| Formula | Space group | System | Method | Remark | Result |
|---|---|---|---|---|---|
| In-Zn-O in the amorphous phase (In:Zn at. ratio 1:2) | - | Zn atom (neighbours O at 1.93, 1.96, 1.97 and 2.05 Å; nearest metal Zn at 3.08 Å; 2.43 Å from the defect) at interstitial H (charge +1; as a hydroxyl; nearest metals Zn at 2.4 Å, Zn at 2.5 Å, Zn at 2.6 Å, Zn at 2.7 Å and In at 2.7 Å) | DFT-r2SCAN | not checked against measurements; a learned potential made the glass; without the cell's charged background, about 0.2 eV higher per unit of positive charge; with the core hole its sign may differ | initial-state ΔBE(Zn 1s) vs. the Zn mean in the defect-free film 0.05 eV; initial-state Zn 1s core-level binding energy shift relative to the same atom in the defect-free structure 0.29 eV |
| Zn_1 on clean AlN(10-10) | - | - | r2SCAN+rVV10 | this method missed its lab check on metal adatoms | adsorption energy relative to the free atom (negative = bound) -1.078 eV |
| perovskite-type NaTaO₃ | - | biaxially strained (001) film (+2%), Amm2, pc axes labelled so that a ≤ b, one domain, 0 K, fixed strain | DFT (LDA) | the same calculation in r2SCAN+rVV10 missed its lab check; a very soft mode makes the permittivity uncertain normal to the film; the cell is polar, so this may be a frozen ferroelectric's response; its symmetry isn't settled; the soft mode is very sensitive to the pseudopotentials | lower bound on the lowest principal static permittivity 73.0; intermediate principal static relative permittivity 265; largest principal static dielectric constant 560 |
| Ti₂AlC | P6₃/mmc | La-for-Ti substitution (LaTi) | DFT-r2SCAN | not checked against measurements | dissolution energy of La with elemental bulk La and Ti as reference states 2.92 eV |
| antipolar Pbca-HfO₂ with 12.5% of the host cations replaced by cerium | - | lattice-matched to the polar phase's (111) plane under -2% biaxial strain, own minimum-energy orientation, cation disorder from a single Hf₂₈Ce₄O₆₄ SQS | DFT (LDA) | not checked against measurements | ΔE vs. polar Pca21 film -12.5 meV per formula unit |
| hydroxylated α-Al₂O₃(0001) slab bearing 15.3 bridging OH per square nanometer of surface | - | band of the Al-O stretch of OH bonded to two Al (mixed with the bend of OH bonded to two Al; 3 modes per cell) at the reacting site after the step O-H* + O-MoF5* → (O)2MoF4* + HF (earlier: MoF6 binds at O-H and loses F as HF), simulation cell of 1.4 nm² | r2SCAN+rVV10 | not checked against measurements; the product may have lower forms; less sure, as it couples to atoms that were held | IR band intensity per simulation cell (electric field along the surface normal) 31 km/mol |
| heavily selenium-doped AlN (P63mc, 2.78% of the nitrogen replaced, 1.3×10²¹ dopant atoms/cm³) | - | neutral-dopant supercell, cell held at the pristine r2SCAN lattice, mirror-only site symmetry, spin-orbit coupling omitted | DFT-r2SCAN | not checked against measurements | theoretical average energy above Ev of the dopant-induced gap band in the majority-spin channel 3.80 eV; theoretical energy of the in-gap impurity band bottom in the majority-spin channel with respect to the valence band edge 3.64 eV; theoretical E_top − E_VBM of the majority-spin in-gap impurity band 3.88 eV; occupancy of the majority-spin in-gap impurity band 100 %; Se-projected weight of the in-gap impurity band (majority spin) 0.0 %; fraction of the majority-spin in-gap impurity band localized on the nearest neighbors of Se 22 % |
| H interstitial in 1:1:1 (In:Sn:Zn) amorphous In-Sn-Zn oxide | - | 150-atom cell, configuration 1, Fermi energy at the conduction band edge, ½H₂ reference | DFT-r2SCAN | a learned potential made the glass; not checked against measurements; the trap may ionise in a larger cell; includes a lasting rearrangement of the glass | formation energy E_f at the most favorable site for OH with two neighboring trapped electrons at charge -1 0.67 eV |
| diamond (C) | - | Mg-vacancy complex (VC–MgC), charge -2, spin 1, about D3d symmetry, nucleus: C with 4 C at 1.50 to 1.55 Å, 1.5 Å from the atom with the most spin, mean of 6 alike | r2SCAN on HSE06 geometries | in a test radical the isotropic part was over 25% off the all-electron value | isotropic HFCC for ¹³C -5.12 MHz; ¹³C anisotropic hyperfine parameter b (A∥ = a + 2b) 0.40 MHz |
| adsorbate-free Cu(111) | - | N atom (bonded to 2 H and C, and to Cu of the surface) of intact adsorbed tBuNH2, adsorbed at an areal density of 1.14/nm² | PBEsol ΔSCF on r2SCAN+rVV10 geometries | its lab check passed, but had no case like this | BE(N 1s) relative to the Fermi edge with single-line experimental calibration 399.50 eV |
| 2L WSSe (SWSe–SeWS, AbA BcB stacking) | - | layers pressed together at 2 GPa, registry given from bottom to top, anions as capital letters | rev-vdW-DF2 with spin-orbit coupling | not checked against measurements | theoretical bandgap energy 1.21 eV |
| a-InGaZnO (In:Ga:Zn = 2:3:1) | - | O atom (bonded to 3 In; 3.32 Å from the defect) at an O vacancy with one H 2.5 Å away (charge -1; as H on metal; the missing O was bonded to 2 In, 1 Ga and 1 Zn; the metals nearest to the vacant site are In at 1.6 Å, Ga at 1.7 Å, Zn at 2.3 Å, In at 2.6 Å and In at 3.5 Å) | LAK on r2SCAN geometries | such values missed their lab check; a learned potential made the glass; metals trap two of the electrons, and in HSE06 such forms are almost never as stable as charge +1 | oxygen-17 quadrupolar coupling C_Q 4.36 MHz |
| GaAs | - | Si in an interstitial position (Siᵢ), neutral charge state | r2SCAN + T-matrix and Boltzmann transport | this method missed its lab check; its structure depends on the supercell's size | defect concentration for a 10% reduction in lattice thermal conductivity at 300 K 2.5e+18 cm^-3; defect concentration for a 50% reduction in lattice thermal conductivity at 300 K 4.2e+19 cm^-3 |
| β-Ga₂O₃ | - | Au in an interstitial position (Auᵢ), each chemical potential set to the energy per atom of the pure element | DFT-HSE06 | a lower state may be missing; not checked against measurements | E_form at the VBM (q = +3) -0.20 eV |
| gaseous Sc(tBu)Cl2 | - | name: (tert-butyl)dichloroscandium | ωB97M-V//ωB97X-D3(BJ) | - | C(2p) character of the hole left by vertical ionisation 57 %; Sc(3d) character of the hole left by vertical ionisation 15 %; H(1s) character of the hole left by vertical ionisation 15 %; fraction of the orbital vacated by vertical ionization not spanned by the occupied free-atom shells 7 %; root-mean-square orbital radius r_rms of the electron removed by vertical ionization 1.7 angstrom |
| anatase TiO₂(001) without adsorbates | - | etch step *TiCl + HCl(g) → *TiCl-Cl + H (on 1 O) (HCl splitting its H-Cl bond; once the site has reacted with 1 HCl), cell area 1.28 nm² | r2SCAN+rVV10 | not checked against measurements; the surface is metastable, as it has a lower form | adsorption energy of the unreacted molecule (negative = exothermic) -0.38 eV |
| C dangling bond (three Si back bonds) near the interface of SiO₂ with the polar faces of 4H-SiC | - | 0.8 Å into the 4H-SiC from interface 2, the C face, (000-1), of 4H-SiC against SiO2, total charge +1, reaction: among the atoms of C-H + H in a bond of the channel, a step that breaks C-H and Si-H and forms C-H and C-Si | HISS | one path at one site in one model; a more direct path may be much lower; the products have a lower arrangement; the same calculation in HSE06 missed its lab check | reverse activation energy 0.91 eV |
| In-Zn-O in the amorphous phase (In:Zn at. ratio 2:1) | - | O atom (neighbours In at 2.12 Å (which has 5 O), In at 2.18 Å (6 O), In at 2.22 Å (5 O), In at 2.23 Å (6 O); 2.38 Å from the defect) at an O vacancy (charge +2; the missing O was bonded to 3 In and 1 Zn; nearest metals Zn at 1.9 Å, In at 2.1 Å, In at 2.4 Å, In at 2.9 Å and In at 3.3 Å), broadened by 1 eV, energy scale aligned to the experimental peak of ZnO | r2SCAN with a full core hole | not checked against measurements; a learned potential made the glass; includes a lasting rearrangement of the glass | cross section at the 1st of 3 maxima in the O K-edge NEXAFS spectrum 1.09 Mb; X-ray absorption cross-section σ at the 2nd of 3 O K-edge peaks 0.64 Mb; peak absorption cross section σ_peak at the oxygen K edge (3rd peak out of 3) 0.79 Mb |
| wurtzite GaN | P63mc | Be on Ga's site next to interstitial F, charge -1, spin 1/2, about Cs symmetry, nucleus: N with 4 Ga at 1.92 to 1.97 Å, 2.64 Å from the atom with the most spin | DFT-HSE06 | - | l = 1 component of the spin population in the atom's PAW sphere 0.053 electrons |
| CuInP2S6-type monolayer of CuBiP2S6 at the transition state of uniform reversal with its dipole opposite to the polar form's | - | polar state with its dipole up, applied field given as D/ε0, vertical, positive upward, ions clamped | DFT (LDA) | not checked against measurements | energy relative to its polar form at -2 V/nm 151.05 meV per 10-atom cell; energy relative to its polar form at -1 V/nm 156.94 meV per 10-atom cell; energy relative to its polar form at -0.4 V/nm 160.54 meV per 10-atom cell; energy relative to its polar form at 0 V/nm 162.98 meV per 10-atom cell; energy relative to its polar form at 0.4 V/nm 165.43 meV per 10-atom cell; energy relative to its polar form at 1 V/nm 169.16 meV per 10-atom cell |
| hydrogen interstitial near the heterointerface of an amorphous La₂O₃ film on amorphous SiO₂ | - | depth of 4.0 Å in amorphous La₂O₃ from interface 1, 1 O neighbor(s) in charge state +2, 2 La neighbor(s) in charge state -1, EF = E_VBM of a-La₂O₃, referenced to molecular H₂ | DFT-HSE06 | one site in one model; the H stays a proton, with its electrons on the stack's own atoms; a charge may be bound only by the small cell; not checked against measurements | formation energy (q = 0) 0.77 eV |
| ZnSe | - | C-for-Zn substitution (CZn) | DFT-r2SCAN | - | Q_Bader(C), q = -1 -0.85 e |
| SiO2 on the polar faces of Al0.25Ga0.75N | - | Ga atom (bonded to 1 O at 1.90 Å and 3 N at 1.91 to 1.94 Å; bonded to the added O; 1.4 Å into the Al0.25Ga0.75N from the interface at the N face (000-1) of Al0.25Ga0.75N) at an N dangling bond (backed by two Ga and one Al) with O in place of the N (charge 0; 1.1 Å into the Al0.25Ga0.75N from the interface at the N face (000-1) of Al0.25Ga0.75N) in a stack | r2SCAN ΔSCF on HSE06 geometries | atoms' shifts narrowly missed their lab check; one small model of the interface | ΔEB(Ga 2p) relative to the same atom in the defect-free system 0.27 eV |
| the reaction Al(C2H5)3Cl* + RuCl3* → Al(C2H5)2Cl* + Ru(C2H5)Cl3* on Al/Ru-terminated RuAl(110) | - | - | harmonic transition-state theory on optB88-vdW//rev-vdW-DF2 | the same calculation in rev-vdW-DF2 missed its lab check on barriers; a bond is so stretched that an adsorbate may be little more than its pieces; the barrier may be far too high, as the path may not begin at the reactant's lowest pose; no saddle, as the path falls straight to the products | log10 of the site-normalized forward rate constant in s⁻¹ at unit coverages, 200 °C 10.1; log10 of the site-normalized forward rate constant in s⁻¹ at unit coverages, 300 °C 10.4; log10 of the site-normalized forward rate constant in s⁻¹ at unit coverages, 400 °C 10.6 |
| IrAl | Pm-3m | Ru on Ir's site | PBEsol on r2SCAN geometries | not checked against measurements | dissolution energy of Ru with elemental bulk Ru and Ir as reference states -0.25 eV |
| In vacancy with 2 added H atoms near the amorphous HfO₂/amorphous In₂O₃ interface | - | in the amorphous In₂O₃, 0.8 Å away from interface 1 | DFT-HSE06 | one site in one model | integrated spin density in charge state -1 0.00 μ_B |
| SiC | F-43m | sulfur on the carbon sublattice at the Si-core 90° Shockley partial dislocation, Burgers vector 1/6⟨112⟩, line along ⟨110⟩, glide plane (111), core structure: glide set, with the double-period reconstruction, one defect per 12.3 Å of line | HSE06 on r2SCAN geometries | not checked against measurements | equilibrium charge state q at the dislocation core for EF = E_VBM + Eg/2 2 e; stable q (bulk site, EF − EV = Eg/2) 2 e |
| a-InGaZnO (In:Ga:Zn = 1:2:1) | - | O atom (bonded to 3 In; 3.22 Å from the defect) at an O vacancy holding one H (charge -1; as H on metal; the missing O was bonded to 2 In, 1 Ga and 1 Zn; nearest metals Zn at 1.9 Å, In at 2.3 Å, In at 2.3 Å, Ga at 2.5 Å and In at 3.4 Å) | DFT-r2SCAN | not checked against measurements; a learned potential made the glass; it may ionize in a larger cell; metals trap two of the electrons, and in HSE06 such forms are almost never as stable as charge +1; without the cell's charged background, about 0.2 eV higher per unit of positive charge; with the core hole its sign may differ | initial-state ΔBE(O 1s) vs. the O mean in the defect-free film -0.68 eV; initial-state O 1s core-level binding energy shift relative to the same atom in the defect-free structure -0.10 eV |
| Al₇BN₈ | Cm | Mo in an interstitial position (Moᵢ), atomically ordered alloy | r2SCAN with HSE06 band edges | a lower state may be missing | ZPL of the conduction-band-to-defect transition (initial charge state +1) 2.67 eV; Franck–Condon shift for electron capture at charge +1 0.69 eV; mean energy of the phonons coupled to electron capture by a center of charge +1 99 meV; lower-bound Huang-Rhys factor for capture of an electron by the defect with charge +1 7.0; classical energy barrier to non-radiative electron capture by the defect in charge state +1 1.42 eV; emission bandwidth at 300 K for electron capture by a center of charge +1 0.63 eV |
| NiSi2 | Fm-3m | F trapped at a vacancy of Ni, F next to 2 Si, one Si atom moved from its own site to a site of Ni | DFT-r2SCAN | - | F Bader charge -0.97 e; F Bader volume 10.7 Å³ |
| Al₂O₃/Si(001) stack | - | Al atom (bonded to 4 O at 1.77 to 1.87 Å and 1 P at 2.64 Å; bonded to the added P; 1.5 Å into the amorphous Al2O3 from the interface) at a Si dangling bond (backed by two Si and one O) with P in place of the Si (charge -2; 0.5 Å into the Si from the interface) in a stack | DFT-HSE06 | one small model of the interface; includes a wider rearrangement of the stack; the defect has rebonded away from its first site | IAO atomic charge of aluminum in the electronic ground state 1.20 e |
| Ru | P6₃/mmc | interstitial S diffusion, highest saddle point along the three-dimensional migration path, S with 3 Ru in its first coordination shell | DFT-r2SCAN | - | S Bader charge -0.39 e; S Bader volume 10.6 Å³ |